crystal & system & functional & remark & Gibbs energy rise at 25 °C (between the two points that set ωB97M-V's barrier) [kJ/mol] \\
\hline
aqueous cleavage of the Si-O bond of Si(CH3)3-OSi(OH)3 (a cluster model of a silylated oxide or low-k film) by water (helped by NH3) & 3 more waters included explicitly, 1 mol dm⁻³ etchant, proceeds directly with no adduct & B3LYP-D4/C-PCM & this method missed its lab check & 99.9 \\
reaction in water in which the HO2⁻ anion oxidizes the Ge–H bond of the Ge cluster model GeH(GeH3)2-H & one-step oxidation, [etchant] = 1 M, 3 extra explicit H2O & B3LYP-D4/C-PCM & this method missed its lab check; B3LYP-D4 and ωB97M-V disagree, so the saddle may be misplaced; ωB97M-V's barriers for Ge and SiGe are far above those from measured etch rates & 102.6 \\
aqueous oxidation of the Si-Si bond of SiH(OH)-SiH2 in the ring SiH(OH)(SiH2)3 (a cluster model of amorphous silicon) by HO2⁻ & stepwise oxidative pathway, 1 M etchant, 3 added explicit waters & B3LYP-D4/C-PCM & this method missed its lab check & 37.0 \\
aqueous cleavage of the Si-C bond of Si(CH2SiH3)(OH)2-CH2SiH3 (a cluster model of SiC or SiCO) by water (helped by H2PO4⁻) & 3 extra explicit H2O, [etchant] = 1 M, dissociative mechanism & B3LYP-D4/C-PCM & this method missed its lab check & 143.7 \\
wet-etch step in which HF in water breaks the Si-O bond of the SiO2 cluster model Si(OSiH3)(OH)2-OSiH3 & 3 additional explicit H₂O, etchant at 1 mol L⁻¹, associative reaction path & B3LYP-D4/C-PCM & this method missed its lab check & 63.1 \\
Si–F hydrolysis of Si(OH)3-F (aqueous, NH3-assisted) & 3 additional explicit H₂O, etchant at 1 mol L⁻¹, associative reaction path & B3LYP-D4/C-PCM & this method missed its lab check & 38.3 \\
OH⁻-mediated Si–O bond scission in the SiO2 model cluster Si(OH)3-OSiH3 in water & 4 additional explicit H₂O, etchant at 1 mol L⁻¹, associative reaction path & B3LYP-D4/C-PCM & this method missed its lab check & 77.8 \\
aqueous cleavage of the Si-H bond of Si(SiH3)3-H (a cluster model of silicon) by water (helped by F⁻) & 3 additional explicit H₂O, etchant at 1 mol L⁻¹, associative reaction path & B3LYP-D4/C-PCM & this method missed its lab check & 160.3 \\